Simulation summary

LAK on r2SCAN geometries predicts that an O atom (bonded to 4 Zn at 1.85 to 2.02 Å) in amorphous gallium zinc oxide with an atomic Ga:Zn ratio of 1:2 (quenched, defect-free, sample ID 1) (remark: such values missed their lab check; a learned potential made the glass) has a ¹⁷O quadrupolar coupling constant C_Q of 2.04 MHz.

HSE06 on r2SCAN geometries predicts that an O atom (bonded to 1 In and 2 Ga; to 1 In and 3 Ga without the defect; 2.50 Å from the defect) at interstitial H (charge -1; as H on metal; nearest metals Ga at 1.5 Å, Ga at 1.9 Å, Ga at 3.1 Å, Ga at 3.6 Å and In at 3.8 Å) in amorphous InGaZnO_x (In/Ga/Zn molar ratio 2/3/1) (remark: such values missed their lab check; a learned potential made the glass; usually not the lowest form at this charge; includes a lasting rearrangement of the glass) has a ¹⁷O quadrupolar coupling constant C_Q of 2.71 MHz.

LAK on r2SCAN geometries gives an O atom (bonded to 2 In and 2 Zn; 3.78 Å from the defect) at interstitial H (charge +1; as a hydroxyl; nearest metals Ga at 2.4 Å, In at 2.6 Å, Zn at 3.2 Å, Zn at 3.4 Å and Ga at 3.8 Å) in reduced-density amorphous InGaZnO4 (ρ = 5.24 g cm⁻³) (remark: such values missed their lab check; a learned potential made the glass; the structure isn't a minimum in HSE06) a ¹⁷O quadrupolar coupling constant C_Q of 1.98 MHz.

r2SCAN meta-GGA gives an O atom (bonded to 1 In, 1 Ga and 2 Zn; 2.59 Å from the defect) at an O vacancy holding one H (charge -1; as H on metal; the missing O was bonded to 1 Ga and 3 Zn; nearest metals Ga at 1.7 Å, Zn at 2.0 Å, Zn at 2.7 Å, Zn at 3.1 Å and Zn at 3.2 Å) in amorphous InGaZnO_x (In/Ga/Zn molar ratio 1/3/6) (remark: such values missed their lab check; a learned potential made the glass; it may ionize in a larger cell; metals trap two of the electrons, and in HSE06 such forms are almost never as stable as charge +1; the sign means little, as η is near 1) a ¹⁷O quadrupolar coupling constant C_Q of -2.80 MHz and an EFG asymmetry parameter η of 0.91.

LAK on r2SCAN geometries gives an O atom (bonded to 1 In and 2 Zn; to 1 In and 3 Zn without the defect; 3.76 Å from the defect) at interstitial H (charge +1; as a hydroxyl; nearest metals Zn at 2.5 Å, In at 2.6 Å, Ga at 2.7 Å, In at 2.8 Å and Zn at 2.9 Å) in amorphous In-Ga-Zn oxide (In:Ga:Zn = 1:1:4) (remark: such values missed their lab check; a learned potential made the glass) a ¹⁷O quadrupolar coupling constant C_Q of 5.11 MHz.

LAK on r2SCAN geometries predicts that an O atom (neighbours In at 2.06 Å (which has 5 O), In at 2.08 Å (4 O), In at 2.11 Å (5 O); 2.64 Å from the defect) at interstitial H (charge -1; as H on metal; nearest metals In at 1.9 Å, In at 2.2 Å, In at 2.6 Å, In at 3.2 Å and In at 3.3 Å) in amorphous InGaZnO_x (In/Ga/Zn molar ratio 10/1/1) (remark: such values missed their lab check; a learned potential made the glass; usually not the lowest form at this charge) has a ¹⁷O quadrupolar coupling constant C_Q of 5.10 MHz and an EFG asymmetry parameter η of 0.79.

LAK on r2SCAN geometries predicts that an O atom (neighbours Ga at 1.82 Å (which has 4 O), Zn at 1.94 Å (3 O), Zn at 1.95 Å (5 O); 2.73 Å from the defect) at interstitial H (charge -1; as H on metal; nearest metals Zn at 1.6 Å, Ga at 1.8 Å, In at 3.0 Å, In at 3.2 Å and Zn at 3.3 Å) in amorphous InGaZnO_x (In/Ga/Zn molar ratio 2/1/1) (remark: such values missed their lab check; a learned potential made the glass; usually not the lowest form at this charge) has a ¹⁷O quadrupolar coupling constant C_Q of 5.21 MHz and an EFG asymmetry parameter η of 0.12.

r2SCAN meta-GGA predicts that an O atom (bonded to 3 Ga; 1.74 Å from the defect) at an O vacancy (charge 0; the missing O was bonded to 1 In and 2 Ga; nearest metals Ga at 1.4 Å, Ga at 2.0 Å, In at 2.1 Å, Ga at 3.4 Å and Ga at 3.4 Å) in amorphous In-Ga oxide (In:Ga = 1:2) (remark: such values missed their lab check; a learned potential made the glass) has a ¹⁷O quadrupolar coupling constant C_Q of 4.93 MHz and an EFG asymmetry parameter η of 0.58.

LAK on r2SCAN geometries gives an O atom (bonded to 3 In; to 3 In and 1 Zn without the defect; 2.12 Å from the defect) at an O vacancy (charge +2; the missing O was bonded to 4 In; nearest metals In at 1.8 Å, In at 2.3 Å, In at 2.7 Å, In at 2.7 Å and In at 3.4 Å) in amorphous indium zinc oxide with an atomic In:Zn ratio of 1:1 (remark: such values missed their lab check; a learned potential made the glass; the structure isn't a minimum in HSE06; includes a lasting rearrangement of the glass) a ¹⁷O quadrupolar coupling constant C_Q of -1.66 MHz.

LAK on r2SCAN geometries gives an O atom (bonded to 3 Ga at 1.86 to 1.99 Å) in amorphous Ga2O3 (quenched, defect-free, sample ID 4) (remark: such values missed their lab check; a learned potential made the glass) a ¹⁷O quadrupolar coupling constant C_Q of 5.13 MHz.

HSE06 on r2SCAN geometries gives an O atom (bonded to 1 In and 3 Zn at 1.95 to 2.22 Å) in amorphous InGaZnO_x (In/Ga/Zn molar ratio 2/1/2) (quenched, defect-free, sample ID 3) (remark: such values missed their lab check; a learned potential made the glass) a ¹⁷O quadrupolar coupling constant C_Q of -3.71 MHz.

HSE06 on r2SCAN geometries gives an O atom (bonded to 1 Ga and 3 Zn; 2.96 Å from the defect) at interstitial H (charge -1; as H on metal; nearest metals Ga at 1.6 Å, In at 2.2 Å, Zn at 3.2 Å, Zn at 3.3 Å and Zn at 3.3 Å) in amorphous InGaZnO_x (In/Ga/Zn molar ratio 3/1/2) (remark: such values missed their lab check; a learned potential made the glass; usually not the lowest form at this charge; the sign means little, as η is near 1) a ¹⁷O quadrupolar coupling constant C_Q of -3.90 MHz.